aqueous [Sn(C2H4NO2)(H2O)2]⁺ (distorted seesaw, singlet, ligand bound by 1 amine N and 1 carboxyl O; ligand, in any protonation state: glycinate) was studied in ωB97M-V/SMD//B3LYP-D4 with no outer waters, where its intrinsic atomic orbital (IAO) charge of the Sn atom equals 1.18 e, its intrinsic atomic orbital charge on the glycinate ligand equals -0.47 e, its mean IAO fragment charge per aquo ligand equals 0.14 e and its highest IAO charge on any H atom equals 0.442 e.
[SnCl2(OH)2(H2O)2](aq) (octahedrally coordinated, singlet spin state) was studied in ωB97M-V/SMD//B3LYP-D4 with no outer waters, where its intrinsic atomic orbital (IAO) charge of the Sn atom equals 1.72 e, its average IAO charge per Cl ligand equals -0.49 e, its mean IAO fragment charge per aquo ligand equals 0.18 e, its ⟨q_IAO⟩ of the OH ligands equals -0.55 e and its highest IAO charge on any H atom equals 0.445 e.
[SnCl(OH)(H2O)2](aq) (see-saw coordination, S = 0 state) was studied in ωB97M-V/SMD//B3LYP-D4 with no outer waters, where its intrinsic atomic orbital (IAO) charge of the Sn atom equals 1.00 e, its chlorine ligand partial charge from intrinsic atomic orbital analysis equals -0.59 e, its q_IAO(OH ligand) equals -0.62 e, its mean IAO fragment charge per aquo ligand equals 0.10 e and its highest IAO charge on any H atom equals 0.424 e.
[Sn(C2H4O7P2)(H2O)2]2- in aqueous media (distorted seesaw, singlet, ligand bound by 2 phosphoryl O, protonated at alcohol O; ligand, in any protonation state: 1-hydroxyethane-1,1-diphosphonate) was studied in ωB97M-V/SMD//B3LYP-D4 with no outer waters, where its intrinsic atomic orbital (IAO) charge of the Sn atom equals 1.09 e, its intrinsic atomic orbital charge on the 1-hydroxyethane-1,1-diphosphonate ligand equals -3.13 e, its mean IAO fragment charge per aquo ligand equals 0.02 e and its highest IAO charge on any H atom equals 0.410 e.
[Sn(OH)3]- (solvent: water) (trigonal-pyramidal shape, multiplicity 1) was studied in ωB97M-V/SMD//B3LYP-D4 with no outer waters, where its intrinsic atomic orbital (IAO) charge of the Sn atom equals 0.99 e, its ⟨q_IAO⟩ of the OH ligands equals -0.66 e and its highest IAO charge on any H atom equals 0.369 e.
[Sn(C2O4)(OH)2(H2O)2](aq) (octahedral, singlet, ligand bound by 2 carboxyl O; ligand, in any protonation state: oxalate) was studied in ωB97M-V/SMD//B3LYP-D4 with no outer waters, where its intrinsic atomic orbital (IAO) charge of the Sn atom equals 2.01 e, its intrinsic atomic orbital charge on the oxalate ligand equals -1.37 e, its ⟨q_IAO⟩ of the OH ligands equals -0.53 e, its mean IAO fragment charge per aquo ligand equals 0.21 e and its highest IAO charge on any H atom equals 0.453 e.
[Sn(NH3)(OH)(H2O)3]+ (solvent: water) (roughly square pyramidal, singlet) was studied in ωB97M-V/SMD//B3LYP-D4 with no outer waters, where its intrinsic atomic orbital (IAO) charge of the Sn atom equals 1.09 e, its intrinsic atomic orbital charge on the ammonia ligand equals 0.24 e, its q_IAO(OH ligand) equals -0.61 e, its mean IAO fragment charge per aquo ligand equals 0.09 e and its highest IAO charge on any H atom equals 0.425 e.
Within ωB97M-V/SMD//B3LYP-D4 with no outer waters, [Sn(C3H4N2)(OH)(H2O)2]+ (solvent: water) (distorted seesaw, singlet, ligand bound by 1 ring N, protonated at ring N; ligand, in any protonation state: pyrazole) is found to have an intrinsic atomic orbital (IAO) charge of the Sn atom of 1.11 e, an intrinsic atomic orbital charge on the pyrazole ligand of 0.24 e, a mean IAO fragment charge per aquo ligand of 0.12 e, a q_IAO(OH ligand) of -0.58 e and a highest IAO charge on any H atom of 0.427 e.
[SnCl3(H2O)3]+ (solvent: water) (singlet state, distorted octahedral geometry) was studied in ωB97M-V/SMD//B3LYP-D4 with no outer waters, where its intrinsic atomic orbital (IAO) charge of the Sn atom equals 1.58 e, its average IAO charge per Cl ligand equals -0.42 e, its mean IAO fragment charge per aquo ligand equals 0.23 e and its highest IAO charge on any H atom equals 0.459 e.
[Sn(OH)5(H2O)]- (solvent: water) (octahedrally coordinated, singlet spin state) was studied in ωB97M-V/SMD//B3LYP-D4 with no outer waters, where its intrinsic atomic orbital (IAO) charge of the Sn atom equals 1.93 e, its ⟨q_IAO⟩ of the OH ligands equals -0.61 e, its IAO-derived charge of the aquo ligand equals 0.14 e and its highest IAO charge on any H atom equals 0.430 e.